Formula & Space group & Method & Drude plasma energy ħΩ_p [eV] & rms electron group velocity at E$_F$ [×10⁵ m/s] & Product of resistivity and mean free path [×10⁻¹⁶ Ω m²] & Minimum plasma energy ħω_p [eV] & max. plasma freq. [eV] & ρλ product along the best axis [×10⁻¹⁶ Ω m²] \\
\hline
MgPt2Zn & Cmmm & DFT (r2SCAN) & 7.27 & 11.9 & 11.7 & 6.55 & 8.38 & 8.76 \\